{"compound": "RhOF₃", "space_group": "P4₂/mnm, No. 136", "method": "r²SCAN+rVV10", "computed E_gap [eV]": 0.19}
{"compound": "KNbB₂O₆", "space_group": "R-3, No. 148", "method": "r²SCAN", "computed E_gap [eV]": 3.21}
{"compound": "CsH (cesium hydride)", "space_group": "P6₃/mmc, No. 194", "method": "r²SCAN+rVV10", "computed E_gap [eV]": 2.42, "experiment": "CsH (Fm-3m): band gap = 4.4 eV (at zero pressure)"}
{"compound": "CaLiP", "space_group": "Pnma, No. 62", "method": "HSE", "computed E_gap [eV]": 2.03}
{"compound": "LiPO2F2", "space_group": "P42mc", "system": "start: r²SCAN", "method": "GW (G0W0@r²SCAN)", "computed E_gap [eV]": 10.93}
{"compound": "tetragonal perovskite strontium zirconate", "method": "r²SCAN", "computed E_gap [eV]": 4.23}
{"compound": "CuLi₂PO₄", "space_group": "Pmn2₁, No. 31", "method": "DD-r²SCANH with spin-orbit coupling", "computed E_gap [eV]": 5.53}
{"compound": "W₃S₁₄", "space_group": "Cm, No. 8", "method": "r²SCAN+rVV10", "computed E_gap [eV]": 1.39}
{"compound": "K₅RbO₃", "space_group": "R-3m, No. 166", "method": "HSE", "computed E_gap [eV]": 1.94}
{"compound": "hexagonal GeSb2Te4", "space_group": "R-3m", "method": "HSE", "computed E_gap [eV]": 0.40}
{"compound": "MnCaO₂", "space_group": "Fd-3m, No. 227", "method": "HSE", "computed E_gap [eV]": 3.94}
{"compound": "PdCu₃O₄", "space_group": "C2/c, No. 15", "method": "r²SCAN", "computed E_gap [eV]": 0.00}
{"compound": "K2PtS2", "space_group": "Immm", "system": "start: r²SCAN", "method": "GW (G0W0@r²SCAN)", "computed E_gap [eV]": 2.79}
{"compound": "Ba₂Be₂O₇B₂", "space_group": "P312, No. 149", "method": "HSE", "computed E_gap [eV]": 5.52}
{"compound": "AlTlTe₂", "space_group": "I-42d, No. 122", "method": "HSE", "computed E_gap [eV]": 2.22}
{"compound": "MgBa₂F₆", "space_group": "P-3m1, No. 164", "method": "HSE", "computed E_gap [eV]": 9.57}